First-principles data

| crystal | symmetry | theory | remark | ΔE_mix vs. P-6m2 WMoS4 and P-6m2 WSnS4 [meV/atom] |
|---|---|---|---|---|
| W4SnMo3S16 | P-6m2 | LDA | doubtful: it includes the strain energy of another functional's geometry | 95.85 |